First-principles data

Formula & Symmetry & Case & Method & Remark & Total magnetic moment per atom [μB/atom] \\
\hline
Co3Fe2Pt & P3m1 & - & r²SCAN & - & 2.0 \\
ErPtSb & P42/mmc & - & r2SCAN+SOC & - & 0.9 \\
2H-VS2 & P63/mmc & - & rev-vdW-DF2 & - & 0.3 \\
MnFe3Al2 & Cmmm & at 2 GPa & GGA-PBEsol & - & 0.3 \\
C12H36Cl12O6S6Tc3 & P-1 & at 3 GPa & LDA & - & 0.1 \\
Co5Al & P-62m & at 8 GPa & SOGGA11 & - & 1.1 \\
NiPd3 & Cmmm & - & GGA-PBEsol & - & 0.4 \\
Mn3B7O13Br & F-43c & spins up-up-down & LDA & - & 0.2 \\
FeCo3Ni3 & R3m & - & GGA-PBEsol & - & 1.3 \\
Ca2MnSe3 & Cmcm & spins ferromagnetic & LDA & - & 0.8 \\
MoAu4 & C2/m & -1% biaxial strain in the (010) plane & GGA-PBEsol & - & 0.0 \\
bunsenite (NiO) & - & +1.6% biaxial strain in the (001) plane & GGA-PBEsol & not the ground state; doubtful: two programs disagree under PBEsol & 0.6 \\